First-principles data

[rev-vdW-DF2] the reaction COOH* → COH* + O* on Mo(111): d(O–C) at the transition state for the bond being cleaved = 1.74 Å, ν_imag of the transition state (magnitude, slab frozen) = 514 1/cm, Bader charge on the adsorbate in the transition state (net) = -1.54 e, ZPE correction to the forward barrier = -0.08 eV
[rev-vdW-DF2] surface reaction HCOOH_ads → CHOH_ads + O_ads on single-crystal Ir(211): d(O–C) at the transition state for the bond being cleaved = 1.90 Å, ν_imag of the transition state (magnitude, slab frozen) = 344 1/cm, Bader charge on the adsorbate in the transition state (net) = -0.53 e, ZPE correction to the forward barrier = -0.04 eV
[rev-vdW-DF2] the reaction cyclo[CH(O)CHCHCHCHCH]* → C6H6* + O* on Rh(211): d(O–C) at the transition state for the bond being cleaved = 1.85 Å, ν_imag of the transition state (magnitude, slab frozen) = 433 1/cm, Bader charge on the adsorbate in the transition state (net) = -0.69 e, ZPE correction to the forward barrier = -0.04 eV
[rev-vdW-DF2] the reaction CO2* → CO* + O* on Ru(0001): d(O–C) at the transition state for the bond being cleaved = 1.69 Å, ν_imag of the transition state (magnitude, slab frozen) = 429 1/cm, Bader charge on the adsorbate in the transition state (net) = -0.86 e, ZPE correction to the forward barrier = -0.04 eV
[rev-vdW-DF2] surface reaction CF2O_ads → CF2_ads + O_ads on single-crystal Co(0001): d(O–C) at the transition state for the bond being cleaved = 1.97 Å, ν_imag of the transition state (magnitude, slab frozen) = 241 1/cm, Bader charge on the adsorbate in the transition state (net) = -0.94 e, ZPE correction to the forward barrier = -0.04 eV
[rev-vdW-DF2] decomposition of adsorbed cyclo[CH(O)CH2CH2CHCHCH2CH2CH] to adsorbed 1,5-cyclooctadiene and adsorbed O on Cu(111), cod: 1,5-cyclooctadiene: d(O–C) at the transition state for the bond being cleaved = 1.92 Å, ν_imag of the transition state (magnitude, slab frozen) = 439 1/cm, Bader charge on the adsorbate in the transition state (net) = -0.84 e, ZPE correction to the forward barrier = -0.07 eV